Calculated properties

DFT-PBEsol gives RbBaCl3 in P4/mbm an energy of formation of -2.29 eV/atom.
DFT-PBEsol gives NbHfAgC in #10 an energy of formation of -0.43 eV/atom.
DFT-HSE06 gives Zn2Mg2Sr in #139 an energy of formation of -0.15 eV/atom.
DFT-r2SCAN predicts that Ta4As5 in #87 has an energy of formation of -0.30 eV/atom.
SOGGA11 gives ordered Ga0.5Al0.5Sb in #25 (remark: doubtful: it includes the strain energy of another functional's geometry) an energy of formation of -0.09 eV/atom.
DFT-r2SCAN gives Au2AgCsSe2 in #12 an energy of formation of -0.55 eV/atom.
rVV10 gives Ca2N in R-3m an energy of formation of -0.87 eV/atom.
DFT-PBEsol predicts that GaPt4Mg3 in #123 has an energy of formation of -0.77 eV/atom.
DFT-r2SCAN gives In5PSb4 in R3m an energy of formation of -0.23 eV/atom.
MACE-MPA-0 (machine-learned potential) gives Cd4Rh3Ru3Cr2 in #47 an energy of formation of 0.11 eV/atom.
DFT-r2SCAN predicts that AlNiLa in #12 has an energy of formation of -0.54 eV/atom.
DFT-HSE06 predicts that Sr2Bi2S7 in Imma (remark: doubtful: it includes the strain energy of another functional's geometry) has an energy of formation of -0.71 eV/atom.
DFT (LDA) gives CuSbTe2 (copper antimony ditelluride) in #38 an energy of formation of 0.09 eV/atom.
DFT-PBEsol gives Ta2Zr2Ge3 in #12 an energy of formation of -0.45 eV/atom.
LAK gives Al5Ni2Ru3 in #10 (remark: doubtful: it includes the strain energy of another functional's geometry) an energy of formation of -0.77 eV/atom.
r²SCAN+rVV10 predicts that AlAg2Ti3 in #123 has an energy of formation of -0.09 eV/atom.
AM05 predicts that AgCoTi6 in #139 (remark: doubtful: it includes the strain energy of another functional's geometry) has an energy of formation of -0.04 eV/atom.
SevenNet-0 (machine-learned potential) gives ordered Rb0.8K0.2H in #166 an energy of formation of -0.20 eV/atom.
DFT-r2SCAN gives PtIrLaCa in #38 an energy of formation of -0.85 eV/atom.
DFT-r2SCAN predicts that Zn2Mg2SSe2Te in #38 has an energy of formation of -1.05 eV/atom.
DFT-PBEsol gives Pd8CeLa3Cd4 in #166 an energy of formation of -0.61 eV/atom.
DFT-HSE06 predicts that Al8Fe4U in #139 (remark: doubtful: it includes the strain energy of another functional's geometry) has an energy of formation of -0.25 eV/atom.
PET-OMAD-S (machine-learned potential) gives Ta5Ti3 in P4/mmm an energy of formation of 0.06 eV/atom.
rev-vdW-DF2 gives CrFCl2 in Immm an energy of formation of -1.72 eV/atom.
DFT-r2SCAN gives CoRu7Ta2 in #156 an energy of formation of 0.08 eV/atom.
rSCAN gives Ta2RuAl3 in P63/mmc (remark: doubtful: it includes the strain energy of another functional's geometry) an energy of formation of -0.49 eV/atom.
SCAN+rVV10 gives Co2NbTiSi4 in #115 (remark: doubtful: it includes the strain energy of another functional's geometry) an energy of formation of -0.34 eV/atom.
LAK predicts that WTiS3Se in #156 (remark: doubtful: it includes the strain energy of another functional's geometry) has an energy of formation of -0.99 eV/atom.
DFT-r2SCAN gives Nb6ON5 in #139 an energy of formation of -1.05 eV/atom.
PET-MAD-S 1.6 (machine-learned potential) predicts that ordered Sn2.5Si0.5C2 in #160 (remark: doubtful: it includes the strain energy of another functional's geometry) has an energy of formation of 0.72 eV/atom.
PBEsol+SOC predicts that Al5Pt4Ge in #65 (remark: doubtful: it includes the strain energy of another functional's geometry) has an energy of formation of -0.66 eV/atom.
DFT-PBEsol gives MgGa2SiAs4 in Ama2 an energy of formation of -0.24 eV/atom.